ZrTl₂F₆ (P4₂/mnm) by DFT (r2SCAN) → Tl 6s orbital occupancy per atom 1.9, occupied Tl 6s band center relative to the valence band maximum -1.71 eV, Tl 6p orbital occupancy per atom 0.3, occupied Tl 6p band center relative to the valence band maximum -3.12 eV, Zr 4d orbital occupancy per atom 1.5, occupied Zr 4d band center relative to the valence band maximum -3.78 eV
Zn₁₂CuPd₃ (P4/mmm) by DFT (r2SCAN) → colour parameter L* 85, CIELAB red-green coordinate a* 0.00, b* value 5, C*ab 5
MnTl₂Br₅ (P4/mmm) by r2SCAN+U+rVV10 → calculated band gap in the semiconducting spin channel 2.97 eV
PtAgBr₂F₄ (C2/m) by DFT (r2SCAN) → volume per atom 18 Å³ per atom
PdNiLa₄ (P4/mcc) by DFT (r2SCAN) → volume per atom 28 Å³ per atom
Pu₃NiCs₂O₁₂ (R3̄m) by r2SCAN shifted to the HSE06 gap → calculated optical absorption onset relative to Eg 0.04 eV, threshold energy for direct absorption of 10 per micrometer 2.34 eV, direct-transition absorption coefficient α(589 nm) 0.00 per μm, photovoltaic efficiency limit of a 0.5 μm film from direct optical transitions 17.9 %
TiZr₃N₄ (Pm3̄m) by DFT (r2SCAN) → elastic constant C11 557 GPa, elastic constant C12 114 GPa, elastic constant C44 136 GPa
TaLiSeS (P6₃mc) by hybrid DFT (HSE06) → calculated direct band gap 1.99 eV, calculated band gap including spin-orbit coupling 1.01 eV, calculated min. direct gap (incl. SOC) 1.75 eV
Pt3Zn4 (R-3m) by DFT (r2SCAN) → colour parameter L* 82, CIELAB red-green coordinate a* 1, b* value 2, C*ab 2
Bi₂Zr₃HfP₂ (P3m1) by DFT (r2SCAN) → C_abs/V of a small sphere in water (400–700 nm) 12 μm²/μm³, C_abs/V of a small sphere in water (700–1350 nm) 5.6 μm²/μm³
Ir₂Mg₁₁ (I4̄3m) by DFT (r2SCAN) → formation energy per atom -0.2 eV per atom
Al₂Ga₂Mg₇ (P1̄) by DFT (r2SCAN) → reflectivity for light of wavelength 450 nm 80 %, reflectivity for light of wavelength 550 nm 78 %, reflectivity for light of wavelength 633 nm 77 %, reflectivity for light of wavelength 650 nm 77 %
AgBiIn4Se8 (R3m) by r2SCAN+rVV10 → interband absorption onset energy 0.36 eV, opaque-surface solar absorptance α_sol 69 %, light transmittance τv of a 10 nm layer 53 %, bandwidth of hyperbolic dispersion 0.00 eV, mean imaginary part of the interband dielectric function from 800 to 2500 nm 1.4
NaSi₂BO₆ (C2/c) by DFT (r2SCAN) → electron effective mass m* 0.54 m_e
AlZn₂Y₃ (P4/mmm) by DFT (r2SCAN) → interband ε2 at 0.5 eV 15, interband ε2 at 0.75 eV 10, interband ε2 at 1 eV 15, interband ε2 at 1.25 eV 20, interband ε2 at 1.5 eV 25, interband ε2 at 2 eV 23
IrCa₃Sr (C2/m) by DFT (r2SCAN) → bulk modulus 27 GPa